First-principles data

| formula | space group | system | theory | remark | highest-frequency Γ mode without LO–TO splitting [cm⁻¹] |
|---|---|---|---|---|---|
| CaTi₂Ir₂ | I4/mmm | - | HISS | without LO-TO splitting | 311 |
| SrAl₂C₂ | P3̄m1 | +1% (0001) biaxial strain | r²SCAN | without LO-TO splitting | 579 |